Within GGA-PBEsol, I at the Cl position (I_{Cl}) (site 5 of 6) in triclinic FrBrCl₃ in P1, no. 1 (sublattice concentration 1/18) is found to have a substitution energy of 0.28 eV. Ga at the Al position (Ga_{Al}) (site 3 of 3) in orthorhombic InAl₃PAs₃ in Pmm2, no. 25 (sublattice concentration 1/12) was studied in AM05 (remark: doubtful: it includes the strain energy of another functional's geometry), where its substitution energy equals 0.23 eV. Te at the Se position (Te_{Se}) (site 2 of 2) in orthorhombic Hg₄SSe₃ in Pmn2₁, no. 31 (sublattice concentration 1/12) was studied in MS1 (remark: doubtful: it includes the strain energy of another functional's geometry), where its substitution energy equals 0.03 eV. Lu at the Bi position (Lu_{Bi}) (3-fold site) in laitakarite (Bi₄Se₃) (sublattice concentration 1/16) was studied in r²SCAN+D3(BJ), where its substitution energy equals -0.77 eV. Ge substituting for Si in CaMnRuSi2 in I-4m2 (1 in 10) was studied in PET-OMat-S (machine-learned potential), where its substitution energy equals 0.34 eV. As substituting for S (site 4 of 5) in W3MoS5Te3 in Pm (1 in 10) was studied in r²SCAN+D3(BJ)-ATM, where its substitution energy equals 2.08 eV. Within GGA-PBEsol, Ni at the Ge position (Ni_{Ge}) in hexagonal manganese germanide Mn₂Ge in P6₃/mmc, no. 194 (sublattice concentration 1/12) is found to have a substitution energy of 0.80 eV. N at the O position (N_{O}) (3-fold site) in orthorhombic palladium silver oxide PdAgO₃ in Cmmm, no. 65 (sublattice concentration 1/18) was studied in HSE06 hybrid DFT, where its substitution energy equals 2.72 eV.